{"compound": "gaseous TaMe2⁻", "system": "triplet, anion of: dimethyltantalum", "method": "PBE0-D3(BJ)//ωB97X-D3(BJ)", "remark": "a ground state's spin is unsure", "electronic spin-state splitting E_quintet − E_triplet [eV]": 0.20}
{"compound": "gaseous FeH(CO)2⁺", "system": "triplet, cation of: dicarbonylhydridoiron", "method": "B2GP-PLYP-D3(BJ)//ωB97X-D3(BJ)", "remark": "a ground state's spin is unsure; spin-contaminated; a structure keeps a stray imaginary mode", "electronic spin-state splitting E_quintet − E_triplet [eV]": 0.24}
{"compound": "gaseous Nb(NMe2)2⁻", "system": "triplet, anion of: bis(dimethylamido)niobium", "method": "r2SCAN-D4//ωB97X-D3(BJ)", "electronic spin-state splitting E_quintet − E_triplet [eV]": 0.04}
{"compound": "gaseous OsCp⁻", "system": "triplet, anion of: (cyclopentadienyl)osmium", "method": "r2SCAN-D4//ωB97X-D3(BJ)", "remark": "a ground state's spin is unsure", "electronic spin-state splitting E_quintet − E_triplet [eV]": 0.21}
{"compound": "gaseous Ru(O)H⁻", "system": "triplet, anion of: hydridooxoruthenium", "method": "r2SCAN-D4//ωB97X-D3(BJ)", "remark": "a ground state's spin is unsure", "electronic spin-state splitting E_quintet − E_triplet [eV]": 0.32}
{"compound": "gaseous Mo(NMe2)3⁻", "system": "triplet, anion of: tris(dimethylamido)molybdenum", "method": "ωB97M-V//ωB97X-D3(BJ)", "electronic spin-state splitting E_quintet − E_triplet [eV]": 0.41}
{"compound": "gaseous Re(OH)4⁻", "system": "triplet, anion of: tetrahydroxorhenium", "method": "PBE0-D3(BJ)//ωB97X-D3(BJ)", "remark": "a ground state's spin is unsure", "electronic spin-state splitting E_quintet − E_triplet [eV]": -0.04}
{"compound": "gaseous MoOCl⁻", "system": "triplet, anion of: chlorooxomolybdenum", "method": "r2SCAN-D4//ωB97X-D3(BJ)", "remark": "a ground state's spin is unsure", "electronic spin-state splitting E_quintet − E_triplet [eV]": -0.12}